Computed values

formula	symmetry	functional	remark	result
rhombohedral Zr2WV3	#166	r²SCAN	doubtful	resistivity ρ at 300 K 90 μΩ-cm
K2LuGaO4	P2/m	HSE06	-	theoretical bandgap 4.3 eV
orthorhombic KVBrCl5	#44	PET-MAD-S 1.6 (machine-learned potential)	doubtful: the cell and its end members may not have kept one structure	mixing enthalpy with respect to F-43m KVCl6 and F-43m KVBr6 -0.671 meV atom⁻¹
NbMo3Pd8	C2/m	mBEEF	-	formation energy -0.2 eV atom⁻¹